Simulation summary

compound	space group	functional	result	measured
NaMgIrH6	P3m1	DFT (r2SCAN)	E_form -0.41 eV atom⁻¹	-
gallium arsenate	I41md	DFT (r2SCAN)	E_form -1.60 eV atom⁻¹	GaAsO4 (P3121): formation enthalpy -240.6 kcal/mol, or -1.739 eV/atom (298 K)
CaTcO4	I41/a	DFT (r2SCAN)	mass per unit volume 4.32 g/cm^3; cohesive energy per atom 5.54 eV atom⁻¹	-
CrGeO3(OH)	Pm	r²SCAN+U	E_form -1.89 eV atom⁻¹	-
Cs2NiO3	P-1	r²SCAN+U	magnetic moment per atom 0.00 Bohr magnetons per atom	-
rock-salt lutetium monoselenide	Fm-3m	DFT (PBE)	magnetic moment per atom 0.00 Bohr magnetons per atom	-
IrIn4	Cmmm	DFT (r2SCAN)	E_form -0.12 eV atom⁻¹	-
NaPbLaF6	P3	hybrid DFT (HSE06)	calculated E_gap 6.61 eV	-
K2MnO3	Cmcm	r²SCAN+U	cell volume per atom 16.7 Å^3/atom	-
Ba2LuBiO6	R-3	hybrid DFT (HSE06)	calculated E_gap 3.58 eV	-
YHfAs	I4/mmm	DFT (r2SCAN)	mass per unit volume 8.66 g/cm^3; cohesive energy per atom 5.48 eV atom⁻¹	-
ScCoAs	Pnma	DFT (PBE)	magnetic moment per atom 0.20 Bohr magnetons per atom	-